DFT results

DFT-r2SCAN gives trigonal Ni₂Se₃Sn (P3̄m1, no. 164) an incompressibility of 63 GPa.
DFT-r2SCAN predicts that Yb2PdIr3 (R-3m) (remark: doubtful: two programs disagree under PBEsol) has a mean density of states in a window of roughly ±0.4 eV centred on EF of 0.653 states/eV per atom and a mixing energy relative to YbIr₂ and YbPd₂ in the Fd3̄m structure of 20.71 meV per atom.
DFT-PBEsol predicts that monoclinic MnPtRh₃ (P2₁/m, no. 11) (remark: not the ground state) has a volume of 13.6 Å3/atom.
DFT-HSE06 gives chlorine replacing selenium (Cl(Se)) in rhombohedral CrCsSe₂ (R3̄m, no. 166) (1 out of 14) (remark: doubtful: it includes the strain energy of another functional's geometry) a substitution energy of -0.14 eV.
DFT-r2SCAN predicts that tetragonal Au₅BiMg (P4/mmm, no. 123) has an a of 4.018 Å and a lattice constant c of 8.790 Å.
DFT-HSE06 predicts that tellurium replacing bromine (Te(Br)) in rhombohedral BrCsF₆ (R3̄m, no. 166) (1 out of 4) has a calculated maximum gap around the Fermi energy of 1.920 eV, a calculated E_LUMO − E_HOMO of 1.820 eV, a net magnetic moment of the simulation cell (spin only) of 1 Bohr magnetons and a largest atomic spin magnetic moment of 0.263 Bohr magnetons.
r²SCAN+D3(BJ)-ATM gives a neutral F vacancy in Cs2HfF4Cl2 (C2/m) (36-atom cell, from the pure elements) a formation energy E_f of 6.75 eV.
MACE-MPA-0 (machine-learned potential) gives Pd3Bi (Pmma) a volume of 17.9 Å3/atom.
PBEsol+DMFT gives orthorhombic AuNiPdZn (Pmmm, no. 47) a largest persistent d-electron local moment in the paramagnet of 0.514 Bohr magnetons, a largest unscreened (instantaneous) d-shell local moment of 0.993 Bohr magnetons and a ratio of the quasiparticle effective mass to the band mass of 2.650.
r²SCAN+SOC gives a neutral vacant iridium site (Va(Ir)) in orthorhombic AlIrLa (Pnma, no. 62) (24-atom supercell, elemental reference states) (remark: doubtful: it includes the strain energy of another functional's geometry) a formation energy E_f of 2.09 eV.
DFT-r2SCAN predicts that a neutral vacant carbon site (Va(C)) in hexagonal CN₅Nb₄Ta₂ (P6̄m2, no. 187) (48-atom simulation cell) has a mean density of states in a window of roughly ±0.4 eV centred on EF of 0.225 states/eV per atom.
BEEF-vdW predicts that the tetragonal AgMg₂Y₃(110) surface (P4/mmm, no. 123) (t_film = 5.2 Å) (remark: doubtful) has a mean density of states in a window of roughly ±0.2 eV centred on EF of 1.456 states/eV per atom.
vdW-DF2 predicts that the (110) surface of Mg5La4Y (P4/mmm) (11.0 Å film) (remark: doubtful) has a mean density of states in a window of roughly ±0.2 eV centred on EF of 1.285 states/eV per atom.
DFT-HSE06 gives rhombohedral Hg₃Se₂Te₂Zn (R3m, no. 160) (remark: doubtful: it includes the strain energy of another functional's geometry) an enthalpy of formation of -0.37 eV/atom.
DFT-HSE06 gives the hexagonal CsRbSe₄Y₂(112̄0) surface (P6̄m2, no. 187) (t_film = 10.4 Å) an electron affinity of 1.86 eV.
WC gives orthorhombic AgZn₄ (Immm, no. 71) a mean density of states in a window of roughly ±0.2 eV centred on EF of 0.244 states/eV per atom.
DFT-r2SCAN gives the monoclinic HfLaN₃Nb(100) surface (P2₁/m, no. 11) (t_film = 16.7 Å) a vacuum work function of 3.00 eV.
DFT-PBEsol gives Ru8SiGe7 (R3) a volume of 13.9 Å3/atom.
DFT (LDA) gives a neutral P interstitial in In4Al2NP5 (Pm) (24-atom cell) (remark: doubtful) a net magnetic moment of the simulation cell (spin only) of 0.324 Bohr magnetons and a largest atomic spin magnetic moment of 0.144 Bohr magnetons.
mBEEF gives rhombohedral Al₂In₃P₄Sb (R3m, no. 160) an electron effective mass of 0.12 m0.
optB88-vdW predicts that the tetragonal Ir₅TaW₄(110) surface (P4/mmm, no. 123) (t_film = 5.9 Å) (remark: doubtful: it includes the strain energy of another functional's geometry) has an E_surf of 3.65 J m⁻².
DFT-HSE06 gives nickel replacing gold (Ni(Au)) in L12 AuCu₃ (1 out of 8) (remark: doubtful) a substitution energy of 0.52 eV.
DFT-PBEsol predicts that trigonal BaNb₂O₈Zr (P3̄m1, no. 164) has a Voigt–Reuss–Hill shear modulus of 21.08 GPa, an E_Hill of 57.04 GPa, an elastic constant C11 of 111.2 GPa, an elastic constant C12 of 68.20 GPa and an elastic constant C13 of 35.13 GPa.
DFT-HSE06 predicts that Ba4Cu4Co2O4Se3S (Amm2) (remark: doubtful: the cells may be in different spin or electronic states, so their differences needn't come from the stated change) has a calculated VBM–CBM gap of 1.17 eV.
DFT-r2SCAN gives triclinic As₃O₂₄Sb₅Zn₁₂ (P1, no. 1) an incompressibility of 31 GPa.
MACE-MPA-0 (machine-learned potential) predicts that rhombohedral CoNi₂Sr (R3̄m, no. 166) has a volume of 19.1 Å3/atom.
DFT-PBEsol gives the monoclinic Cu₂HgIn₂S₅(010) surface (Cm, no. 8) (t_film = 5.9 Å) an electron affinity of 4.71 eV.
DFT-HSE06 predicts that a neutral vacant selenium site (Va(Se)) in triclinic Ac₂MnO₂Se₂ (P1̄, no. 2) (28-atom simulation cell) has a calculated maximum gap around the Fermi energy of 1.523 eV, a calculated E_LUMO − E_HOMO of 1.131 eV, a net magnetic moment of the simulation cell (spin only) of 0.000 Bohr magnetons and a largest atomic spin magnetic moment of 4.251 Bohr magnetons.
DFT-r2SCAN predicts that the trigonal O₂Pu₂S(101̄1) surface (P3̄m1, no. 164) (t_film = 8.8 Å) (remark: doubtful: the cell isn't fully relaxed) has an ionisation energy of 2.26 eV.
vdW-DF3-opt2 predicts that a neutral Ta vacancy in TaWCr2 (P4/mmm) (32-atom cell) has a mean density of states in a window of roughly ±0.4 eV centred on EF of 0.865 states/eV per atom.
HISS gives hexagonal Ga₅InSr₅ (P6̄m2, no. 187) a mean density of states in a window of roughly ±0.4 eV centred on EF of 0.457 states/eV per atom.
DFT-PBEsol predicts that monoclinic NbPd₆Pt₂ (C2/m, no. 12) has an incompressibility of 228 GPa.